Calculated properties

formula, space group, theory, a [Å], c-axis lattice parameter [Å], ρ_calc [g/cm³], nearest-neighbor distance averaged over all atoms [Å], shortest interatomic distance [Å]
LaAuGe, #187, r²SCAN, 4.437, 4.246, 9.368, 2.817, 2.562